* (2 0 1) Hf2 N2 Ti1 surface in C2/m: r2SCAN surface energy 2.05 J/m2
* SrZr0.5Sn0.5O3/LaAl0.5Sc0.5O3 on BaTiO3(001): a dielectric-dependent hybrid + spin-orbit coupling (remark: this method failed a lab check: barrier for electrons) electron barrier from the first layer into the second 0.115 eV
* tetragonal Cs2HgO2 (001) on a cubic Mg2Ge (110) substrate, lattice match 3: r2SCAN+rVV10 work of separation 0.165 J/m², shortest distance across 4.02 Å, interface dipole -0.766 eV
* bcc Nb (110) on a rhombohedral Ba3As2O8 (01-12) substrate: r2SCAN+rVV10 shortest distance across 2.14 Å, interface dipole 2.45 eV
* Nb3 Te2 in I4/mmm: r2SCAN formation energy -0.41 eV/atom
* Pm-3m SrHg(100) on Fm-3m TaN(100): r2SCAN+rVV10 work of separation 1.23 J/m², shortest distance across 2.49 Å, contact potential 0.789 eV
* trigonal Te (10-10) on a TiO2 (110) [P4_2/mnm] substrate, lattice match 2: r2SCAN+rVV10 work of separation 0.262 J/m², shortest distance across 2.85 Å, interface dipole -0.546 eV
* InAs/In0.8125Ga0.1875As0.625P0.375 on InP(001): HSE06 + spin-orbit coupling electron barrier from the first layer into the second 0.232 eV, hole barrier from the first layer into the second 0.246 eV, calculated first layer's gap 0.319 eV, calculated second layer's gap 0.796 eV
* Pm-3m BaMoO3(110) on Cc BiScO3(010): r2SCAN+rVV10 (remark: this method failed a lab check: work of separation) work of separation 2.67 J/m²
* tetragonal Zn3P2 (101) on a cubic InP (111)A substrate, lattice match 4: r2SCAN+rVV10 work of separation 1.30 J/m², shortest distance across 2.34 Å, interface dipole 0.0261 eV
* trigonal Ho2O2Se (01-11) on a hexagonal Si3N4 (10-10) substrate, lattice match 2: r2SCAN+rVV10 work of separation 1.78 J/m², shortest distance across 1.67 Å, interface dipole -1.30 eV
* fcc Ag (100) on a trigonal Pr2O2Se (01-11) substrate: r2SCAN+rVV10 shortest distance across 2.42 Å, interface dipole 1.02 eV
* Ibam SiS2(100) on R-3m Bi2Te2S(0001): r2SCAN+rVV10 with HSE06 band edges valence offset (film less substrate) -1.62 eV, conduction offset (film less substrate) 2.02 eV
* fluorite-type NiSi2 (110) on orthorhombic Ca3AsN (100): r2SCAN+rVV10 with HSE06 band edges (remark: this method failed a lab check: a barrier's change between two metals on one substrate) electron barrier 1.66 eV, hole barrier -0.0279 eV
* amorphous HfSiO4 with a Cd overlayer: r2SCAN with HSE06 band edges (remark: a learned potential made the glass; doubtful) hole barrier 4.74 eV
* P-3m1 Co2AlSi2(0001) on P63mc CdSe(11-20): r2SCAN+rVV10 (remark: this method failed a lab check: work of separation) work of separation 0.882 J/m²
* cubic YPd3 (100) on a defect chalcopyrite ZnAl2Se4 (001) substrate: r2SCAN+rVV10 (remark: this method failed a lab check: work of separation) work of separation 1.42 J/m²
* cubic LaP (100) on a cubic Si (100) substrate: r2SCAN+rVV10 shortest distance across 2.29 Å, interface dipole -1.30 eV
* tetragonal HgCdTe2 (100) [zincblende (110)] on a tetragonal BAsO4 (100) substrate: r2SCAN+rVV10 work of separation 0.384 J/m², shortest distance across 2.42 Å, interface dipole 0.159 eV
* GeBi2Te4/PtSTe bilayer: r2SCAN+rVV10 with HSE06 band edges (remark: this method failed a lab check: barrier for holes) hole barrier from the lower sheet into the upper 0.306 eV
* Zr5Sn3C in P63/mcm: r2SCAN+rVV10 work of adhesion to MgO(001) by r2SCAN+rVV10 0.90 J/m²
* fcc Ag (110) on cuprite Cu2O (110), lattice match 2: r2SCAN+rVV10 with HSE06 band edges (remark: this method failed a lab check: a barrier's change between two metals on one substrate) electron barrier 0.993 eV, hole barrier 0.959 eV
* rock-salt MgO (100) on a hexagonal K3Sb (10-11) substrate: r2SCAN+rVV10 work of separation 0.282 J/m², shortest distance across 2.74 Å, interface dipole 0.375 eV
* orthorhombic AlTaO4 (010) on a rhombohedral Sb2Te3 (0001) substrate: r2SCAN+rVV10 work of separation 0.329 J/m², shortest distance across 3.00 Å, interface dipole 0.291 eV
* P4/nmm LaOBr(001) on F-43m InP(100): r2SCAN+rVV10 with HSE06 band edges valence offset (film less substrate) -2.58 eV, conduction offset (film less substrate) 1.06 eV
* rhombohedral GeSb2Te4 (0001) on a SiC (100) [F-43m] substrate, lattice match 2: r2SCAN+rVV10 shortest distance across 2.07 Å, interface dipole -1.23 eV
* Fm-3m Cu(100) on Pmn21 Cu2MgSiS4(010): r2SCAN+rVV10 (remark: this method failed a lab check: work of separation) work of separation 1.15 J/m²
* antiperovskite Ti3InN (100) on SiC (110) [F-43m]: r2SCAN+rVV10 with HSE06 band edges (remark: this method failed a lab check: a barrier's change between two metals on one substrate) electron barrier 0.575 eV, hole barrier 1.65 eV
* Sc/BP (001) interface: r2SCAN interface energy -1.59 J/m²
* AlB2-type YSi2 (10-11) on a wurtzite-derived Zn2PN3 (100) substrate: r2SCAN+rVV10 shortest distance across 1.81 Å, interface dipole 0.609 eV
* GaN–amorphous Al0.6Be0.4O1.3 interface: r2SCAN (remark: a learned potential made the glass) insulator density 2.64 g/cm³, insulator's optical permittivity 2.58
* Cd(0001) on Al-ended V2AlC(0001) (211 MAX structure): r2SCAN+rVV10 work of separation 1.36 J/m², work of adhesion (at most twice the metal's surface energy) 0.919 J/m², contact angle 0 degrees, spacing 2.86 Å